## MgZn2S3 in Cmc21
phonons at Γ and the response to a field (r2SCAN) results
static permittivity, as AMSET was given it: 7.7
polar phonon's effective energy: 45 meV

## pyrite-type CdS2 in Pa-3
phonons at Γ and the response to a field (r2SCAN) results
static permittivity, as AMSET was given it: 13.0
polar phonon's effective energy: 25 meV

## GeSc2Te4 in C2/m, temperature: 300, bands: hse06, carriers: holes, doping: 19
phonons at Γ and the response to a field (r2SCAN+rVV10) results
static permittivity, as AMSET was given it: 51.7
polar phonon's effective energy: 20 meV

## silver zinc indium selenide AgZnInSe3 in Cm
phonons at Γ and the response to a field (r2SCAN+rVV10) results
static permittivity, as AMSET was given it: 10.8
polar phonon's effective energy: 26 meV

## GeTe4Zn2 in I-42m
phonons at Γ and the response to a field (r2SCAN+rVV10) results
static permittivity, as AMSET was given it: 11.7
polar phonon's effective energy: 21 meV

## AsIZn2 in I-42d
phonons at Γ and the response to a field (r2SCAN) results
static permittivity, as AMSET was given it: 12.7
polar phonon's effective energy: 15 meV

## Cd3BeS4 in I-42m
phonons at Γ and the response to a field (r2SCAN+rVV10) results
static permittivity, as AMSET was given it: 8.9
polar phonon's effective energy: 38 meV

## Li2HgGeO4 in I-42m
phonons at Γ and the response to a field (r2SCAN+rVV10) results
static permittivity, as AMSET was given it: 11.1
polar phonon's effective energy: 41 meV

## N3PTh3 in R3m, temperature: 600, bands: hse06, carriers: holes, doping: 19
phonons at Γ and the response to a field (r2SCAN) results
static permittivity, as AMSET was given it: 32.1
polar phonon's effective energy: 58 meV

## Cu2Se3Si in Cc
phonons at Γ and the response to a field (r2SCAN) results
static permittivity, as AMSET was given it: 12.2
polar phonon's effective energy: 32 meV

## aluminum selenide AlSe in P6_3/mmc
phonons at Γ and the response to a field (r2SCAN+rVV10) results
static permittivity, as AMSET was given it: 7.6
polar phonon's effective energy: 43 meV

## wurtzite CdS
phonons at Γ and the response to a field (r2SCAN) results
static permittivity, as AMSET was given it: 8.9
polar phonon's effective energy: 36 meV

## Bi2S2Te in R-3m, temperature: 600, bands: hse06, carriers: electrons, doping: 19
phonons at Γ and the response to a field (r2SCAN+rVV10) results
static permittivity, as AMSET was given it: 79.2
polar phonon's effective energy: 23 meV

## GeO3Si in R-3
phonons at Γ and the response to a field (r2SCAN+rVV10) results
static permittivity, as AMSET was given it: 11.6
polar phonon's effective energy: 82 meV

## Br2Cl2Nb in Immm
phonons at Γ and the response to a field (r2SCAN+rVV10) results
static permittivity, as AMSET was given it: 7.6
polar phonon's effective energy: 26 meV

## Ga2S2Te in I4_1md
phonons at Γ and the response to a field (r2SCAN+rVV10) results
static permittivity, as AMSET was given it: 8.6
polar phonon's effective energy: 31 meV

## lithium zinc indium fluoride LiZnInF6 in P321
phonons at Γ and the response to a field (r2SCAN) results
static permittivity, as AMSET was given it: 7.6
polar phonon's effective energy: 51 meV

## strontium zirconium selenide SrZrSe3 in Pnma
phonons at Γ and the response to a field (r2SCAN+rVV10) results
static permittivity, as AMSET was given it: 26.5
polar phonon's effective energy: 25 meV

## strontium bismuth scandium oxide Sr2BiScO6 in P2_1/c
phonons at Γ and the response to a field (r2SCAN+rVV10) results
static permittivity, as AMSET was given it: 19.7
polar phonon's effective energy: 58 meV

## In4Se3S in Cm, temperature: 600, bands: hse06, carriers: holes, doping: 19
phonons at Γ and the response to a field (r2SCAN+rVV10) results
static permittivity, as AMSET was given it: 9.4
polar phonon's effective energy: 29 meV

## Ba3TaP3O in Pnma
phonons at Γ and the response to a field (r2SCAN+rVV10) results
static permittivity, as AMSET was given it: 13.5
polar phonon's effective energy: 25 meV

## chalcopyrite As2BeSn, temperature: 900, bands: hse06, carriers: holes, doping: 19
phonons at Γ and the response to a field (r2SCAN) results
static permittivity, as AMSET was given it: 13.3
polar phonon's effective energy: 29 meV

## As2Ga4GeSe in I-42m
phonons at Γ and the response to a field (r2SCAN+rVV10) results
static permittivity, as AMSET was given it: 14.4
polar phonon's effective energy: 30 meV

## kermesite (OS2Sb2)
phonons at Γ and the response to a field (r2SCAN+rVV10) results
static permittivity, as AMSET was given it: 27.8
polar phonon's effective energy: 32 meV

## copper indium aluminum oxide Cu2InAlO4 in P-3m1
phonons at Γ and the response to a field (r2SCAN) results
static permittivity, as AMSET was given it: 9.2
polar phonon's effective energy: 73 meV

## In2SiTe in I-42d
phonons at Γ and the response to a field (r2SCAN+rVV10) results
static permittivity, as AMSET was given it: 15.0
polar phonon's effective energy: 20 meV

## BaPo in Fm-3m
phonons at Γ and the response to a field (r2SCAN+rVV10) results
static permittivity, as AMSET was given it: 11.7
polar phonon's effective energy: 15 meV

## Cu2S2Se2SiZn in C2
phonons at Γ and the response to a field (r2SCAN) results
static permittivity, as AMSET was given it: 9.8
polar phonon's effective energy: 32 meV

## pyrite-type MgSe2 in Pa-3, temperature: 900, bands: hse06, carriers: holes, doping: 19
phonons at Γ and the response to a field (r2SCAN) results
static permittivity, as AMSET was given it: 10.1
polar phonon's effective energy: 36 meV

## LiVO3 in R-3, temperature: 900, bands: hse06, carriers: electrons, doping: 19
phonons at Γ and the response to a field (r2SCAN) results
static permittivity, as AMSET was given it: 23.4
polar phonon's effective energy: 75 meV

## silver zinc indium sulfide Ag2ZnIn2S5 in Cm
phonons at Γ and the response to a field (r2SCAN) results
static permittivity, as AMSET was given it: 9.7
polar phonon's effective energy: 34 meV

## copper vanadium selenide Cu3VSe4 in P-43m, temperature: 600, carriers: electrons, doping: 19
phonons at Γ and the response to a field (r2SCAN+rVV10) results
static permittivity, as AMSET was given it: 8.4
polar phonon's effective energy: 24 meV